First-principles data

a mean-field microkinetic model on rev-vdW-DF2 (worse than guessing on published processes) run on thermal ALD Ru on Ru(0001), pulse sequence [RuCl2(CO)3]2 → (CH3)3CNH2, doses: 10 Pa for 2 s then 100 Pa for 10 s, with 5 s purges (remark: this model missed its lab check; the model has no sink for the precursor's carbon, so any that stays limits growth; by-products leave only because the model's crowding weakens their binding; unlimited, CVD-like growth from an endless supply of gas) finished: net growth per cycle of ruthenium at a deposition temperature of 300 °C = 0.37 atoms/nm², net growth per cycle of ruthenium at a deposition temperature of 400 °C = 18 atoms/nm²